Simulation summary

Crystal  Space group  Case  Theory  Remark  Surface energy γ [J/m2]
LiRh5In6  No. 59  (001)-oriented surface  r²SCAN+rVV10  -  1.24
Sc3WRu4  No. 166  (10-11)-oriented surface  r2SCAN  -  2.50
Zn2ScAlO5  P63/mmc  (11-20) surface  r2SCAN  -  1.35
MgPd2Sb  No. 225  (110)-oriented surface  r2SCAN  -  0.78
La5Th3Ge6  No. 38  (001)-oriented surface  r2SCAN  -  0.86
LiZr2N3  No. 71  (011)-oriented surface  r2SCAN  -  1.29
ZnAl2GeN4  No. 31  (120)-oriented surface  r2SCAN  -  2.12
Mg6PdTi5Br36  No. 150  (10-12)-oriented surface  r2SCAN  -  0.11
Mo2SeS3  No. 156  (0001)-oriented surface  r²SCAN+rVV10  -  0.20
Na6MgScAl3SnO12  No. 5  (10-2)-oriented surface  r2SCAN  -  0.84
K2Pb2O3  No. 199  (310)-oriented surface  r2SCAN  -  0.45
Y5Rh4  Pnma  (101) surface  r2SCAN  -  1.25
Gd8MnGa7O24  No. 14  (011)-oriented surface  r2SCAN  -  1.47
Ca5Ge3O11  No. 12  (011)-oriented surface  r2SCAN  -  0.85
Fe12CN2  P312  (2-1-12) surface  r2SCAN  -  1.85
Bi2O3  No. 199  (100)-oriented surface  r2SCAN  perhaps lowered by a distortion  0.51
NdPbGe  No. 63  (010)-oriented surface  r2SCAN  -  0.66
Ca2ThMoO4(PO4)2  I41/amd  (110) surface  r2SCAN  -  0.75
Ag3SbO4  No. 91  (111)-oriented surface  r2SCAN  -  0.73
Fe10BeZn  No. 123  (001)-oriented surface  r2SCAN  -  1.73
YHf2WRe5  No. 63  (101)-oriented surface  r2SCAN  -  2.92
PtAlSi  No. 216  (211)-oriented surface  r2SCAN  -  1.59
Ir4Sn5  No. 116  (112)-oriented surface  r2SCAN  -  1.35
Y2BeB2O7  No. 113  (101)-oriented surface  r2SCAN  -  1.27